1. 1T-VSe2 (space group P-3m1), I substituting for Se (I_Se), 1 in 18: r2SCAN+D3(BJ) (remark: doubtful: it includes the strain energy of another functional's geometry) ΔE_sub 0.02 eV
2. Ba2AuSn3 (space group Fmmm), Pt substituting for Au, 1 in 4: GGA-PBEsol ΔE_sub -0.17 eV
3. PdZn8 (space group I4/mmm), Mg substituting for Zn (next to 2 Pd and 10 Zn), 1 in 24: GGA-PBEsol ΔE_sub -0.12 eV
4. Ti4CuAl5 (space group P3m1), Cd substituting for Al (site 4 of 5), 1 in 20: DFT-LDA (remark: doubtful: it includes the strain energy of another functional's geometry) ΔE_sub 0.85 eV
5. Sb2Se2Te (space group R3m), Ge substituting for Se (Ge_Se) (6-fold site), 1 in 14: rMS-RPBEl (remark: doubtful: it includes the strain energy of another functional's geometry) ΔE_sub 1.64 eV
6. Sc2PAs (space group P4/mmm), Se substituting for As (Se_As), 1 in 8: r2SCAN-L (remark: doubtful: it includes the strain energy of another functional's geometry) ΔE_sub -1.02 eV
7. Sc8P3S4O (space group R-3m), Te substituting for S (site 1 of 2), 1 in 8: r2SCAN+SOC (remark: doubtful: it includes the strain energy of another functional's geometry) ΔE_sub 1.74 eV
8. K2HgSiTe4 (space group I-42m), Al substituting for Hg (Al_Hg), 1 in 4: r²SCAN ΔE_sub -0.34 eV
9. Hf4S3Se4Te (space group P3m1), Lu substituting for Hf (site 2 of 4), 1 in 12: SCAN+rVV10 ΔE_sub 0.02 eV
10. Pd2Si (space group Fm-3m), Bi substituting for Si (Bi_Si), 1 in 8: PET-OMat-S (machine-learned potential) ΔE_sub 2.33 eV
11. Fe2PtNi (space group I4/mmm), Al substituting for Fe (Al_Fe), 1 in 16: r²SCAN (remark: doubtful) ΔE_sub -1.18 eV
12. SrLa2O4 (space group Fd-3m), Hf substituting for La (Hf_La), 1 in 8: vdW-DF2 (remark: doubtful: it includes the strain energy of another functional's geometry) ΔE_sub 1.26 eV
13. La2Fe2GeSi (space group P4mm), Sn substituting for Si (Sn_Si), 1 in 4: r²SCAN ΔE_sub 1.00 eV
14. Cs2PdSeTe (space group Cm), As substituting for Te (As_Te), 1 in 7: r2SCAN+D3(BJ) (remark: doubtful: it includes the strain energy of another functional's geometry) ΔE_sub 1.34 eV
15. Y3Ir2Pd (space group C2/m), Cd substituting for Pd (Cd_Pd), 1 in 4: HSE ΔE_sub 1.60 eV
16. β-HgS, vanadium substituting for Hg, 1 in 27: GGA-PBEsol (remark: doubtful) ΔE_sub -0.66 eV